DFT results

At the r²SCAN+SOC level, the (10-10) surface of Cs2PbF6 [P-3m1] (11.1 Å film) shows an ionization energy of 7.80 eV.
At the HSE06 hybrid DFT level, a sheet of W2Mo3S9Se (remark: doubtful) shows an ionization energy of 6.11 eV.
At the HSE06 hybrid DFT level, a (100)-oriented PtSnS surface [#29] (9.2 Å film) (remark: doubtful: the k-points may have missed a band edge, or a crossing of bands) shows an ionization energy of 4.90 eV.
At the HSE06 hybrid DFT level, a (001)-oriented ordered Ga0.5Al0.5Cl2 surface [#14] (14.1 Å film) shows an ionization energy of 7.64 eV.